Computed values

- Rb2CdHfSe4 in P-6m2: PBE lattice parameter a 4.723 Å, c lattice constant 14.91 Å, D_calc 4.484 g/cc, mean NN distance 2.779 Å, shortest Se nearest-neighbour distance 2.530 Å, longest Se–X distance (X = first-shell neighbor) 2.727 Å
- monoclinic MoSi₃C₄ in Cm, -3% strain applied along the [001] axis: PBE calculated electronic band gap 0.0 eV
- orthorhombic ordered Hf₀.₅Ti₀.₅N in Pmmn: r2SCAN θD from elastic constants 595.4 K
- monoclinic Mo₆C₅ in C2/m, +2% strain applied along the [100] axis: PBEsol mean atomic volume 11 Å³ per atom